{"formula": "monoclinic hafnium dioxide", "sg": "P2_1/c, #14", "case": "defect pair of a N interstitial defect and a N interstitial defect, charge +1, spin 1/2, about C1 symmetry, nucleus: Hf with 7 O at 2.08 to 2.30 Å and 1 N at 2.39 Å, 3.27 Å from the atom with the most spin", "xc": "r²SCAN on HSE06 geometries", "remark": "this charge is never the stable one; the isotropic part lacks core polarization", "isotropic hyperfine coupling constant of ¹⁷⁷Hf [MHz]": -6.82, "¹⁷⁷Hf dipolar HFC A_dip (A∥ = A_iso + 2A_dip) [MHz]": 1.31}